Task: estimate the r2SCAN+U result for a Cr8Y7LaTe8O48(-1101) slab in No. 2 (remark: may be polar).
Answer: surface energy per unit area 1.32 J/m²

Task: estimate the DFT (r2SCAN) result for Cu40Ba4P16N in No. 1 (no spin).
Answer: volumetric mass density 6.92 g/cm3, crystal binding energy relative to isolated atoms 3.90 eV per atom and total density of states (TDOS) at E_F 0.25 per eV per atom

Q: What does DFT (r2SCAN) give for Nb4Mg3O12F2 in No. 166?
A: The total magnetic moment per atom is 0.00 μB per atom.

Q: What does the study of adsorption in HSE06 (starting from r2SCAN+rVV10's structures) give for a ScBiS3(11-20) slab in No. 161 (slab: large)?
A: The energy of adsorption of H2O from the Heyd–Scuseria–Ernzerhof (HSE06) functional is -1.17 eV.

Task: estimate the DFT (r2SCAN) result for Mg15MoSi16O48 in Cm.
Answer: formation energy -2.74 eV per atom

Task: estimate the the Wannier-Mott model (on r2SCAN's masses and permittivity) result for HgMg26Se27 in No. 225 (remark: by the Wannier-Mott model).
Answer: computed electron–hole binding energy counted in the optical gap E_opt 0.12 eV

Task: estimate the a search for surface states (r2SCAN) result for MgCu2GeSe4 in No. 121.
Answer: computed extent of unoccupied surface states into the band gap 0.00 eV, computed extent of occupied surface states into the band gap 0.00 eV and computed portion of the bandgap spanned by surface states 0.00 eV

Q: What does DFT (r2SCAN) give for Al8Mn2Li in No. 55?
A: The largest atomic magnetic moment is 2.28 μB, the magnetization is 0.27 T, the modulus of the electron spin polarization P(E_F) is 17 % and the ferromagnetic stabilization energy relative to the lowest competing magnetic order is 27 meV per magnetic atom.